First-principles data

With r²SCAN+U+rVV10, we obtain for Sr3Cu2O4I2 (space group I4/mmm) an energy above the ground-state hull of 1 meV per atom, a calculated density of 5.55 g/cc and a DFT+SOC formation energy of -2.007 eV atom⁻¹.
With r²SCAN, we obtain for the 193Ir Mössbauer spectrum of NdIr2Si2 (space group I4/mmm) an isomer shift (IS) at the Ir site relative to Ir metal of -0.12 mm/s.
With r²SCAN, we obtain for Ti$_{3}$SiO (space group Cmcm) (remark: metallic, and in good metals electrons carry most of the heat) an electronic contribution to the thermal conductivity at 300 K (Wiedemann–Franz law) of 24 W m⁻¹ K⁻¹, a ratio of bulk modulus to shear modulus of 1.81, a longitudinal speed of sound of 8.12 km s⁻¹, a shear-wave speed c$_{s}$ of 4.58 km s⁻¹, a Debye sound velocity v$_{D}$ of 5.10 km s⁻¹, a T$_{D}$ of 646 K and a theoretical minimum κ$_{L}$ of 1.7 W m⁻¹ K⁻¹.
With r²SCAN, we obtain for Ti$_{4}$ON (space group I4$_{1}$md) a ρ × λ (worst axis) of 22.8 ×10⁻¹⁶ Ω m².
With HSE, we obtain for MnP$_{2}$S$_{6}$ (space group C2) a computed energy band gap of 1.14 eV.
With r²SCAN, we obtain for orthorhombic intermetallic Li3AlBi2 (space group Ibam) a conduction-band effective mass of 0.37 m₀.
Calculations on Zr$_{3}$Rh$_{2}$Cu (space group P4/mmm) with r²SCAN yield an imaginary part of the interband dielectric function at 0.5 eV of 97, an imaginary part of the interband dielectric function at 0.75 eV of 63, an imaginary part of the interband dielectric function at 1 eV of 48, an imaginary part of the interband dielectric function at 1.25 eV of 37, an imaginary part of the interband dielectric function at 1.5 eV of 19 and an imaginary part of the interband dielectric function at 2 eV of 13.
With r²SCAN, we obtain for YNiIrGe$_{2}$ (space group I-4m2) a minimum Ir–Ge interatomic distance of 2.42 Å, a minimum Ni–Ge interatomic distance of 2.42 Å and a minimum Y–Ge interatomic distance of 3.13 Å.
With r²SCAN, we obtain for LaPdAg$_{2}$ (space group Cmcm) an abs(C$_{Q}$) for Pd of 216 MHz, a maximum palladium nuclear quadrupole resonance (NQR) frequency of 63.3 MHz, a silver electric field gradient (V$_{zz}$) of -1.35 ×10²¹ V/m² and an electric field gradient asymmetry η at the silver nucleus of 0.03.
With r²SCAN, we obtain for Hf$_{2}$MoPt (space group P4/mmm) (remark: metallic, and in good metals electrons carry most of the heat) an electronic contribution to the thermal conductivity at 300 K (Wiedemann–Franz law) of 43 W m⁻¹ K⁻¹, a ratio of bulk modulus to shear modulus of 2.77, a longitudinal speed of sound of 4.27 km s⁻¹, a shear-wave speed c$_{s}$ of 2.11 km s⁻¹, a Debye sound velocity v$_{D}$ of 2.37 km s⁻¹, a T$_{D}$ of 269 K and a theoretical minimum κ$_{L}$ of 0.69 W m⁻¹ K⁻¹.
With r²SCAN, we obtain for AuZn$_{3}$Ga (space group P2$_{1}$) a hyperbolic spectral bandwidth Δ(ħω) of 0.00 eV and an average imaginary part of the interband relative permittivity (800–2500 nm) of 64.
With r²SCAN+SOC, we obtain for ordered Hf$_{0.5}$Ti$_{0.5}$O$_{2}$ (space group I4$_{1}$md) a hole-band spin splitting of 0.00 meV, a spin splitting of the conduction band of 16 meV and a conduction-band spin-splitting coefficient α of 0.16 eV Å.
Calculations on Ag$_{3}$Au$_{4}$Sn$_{2}$ (space group P-1) with r²SCAN yield an average Bader volume of Ag of 16.7 Å3, an average Bader volume of Au of 20.7 Å3 and an average Bader volume of Sn of 18.3 Å3.
With r²SCAN, we obtain for Fe$_{5}$Ga (space group C2/m) a density of electronic states at ε$_{F}$ of 0.47 per eV per atom.
Calculations on Na$_{3}$Mg$_{2}$TcO$_{6}$ (space group C2/m) with r²SCAN yield a total magnetic moment per atom of 0.17 μB per atom.
Calculations on Ca$_{2}$HfVO$_{6}$ (space group C2/m) with r²SCAN+U yield a K$_{0}$ of 182 GPa.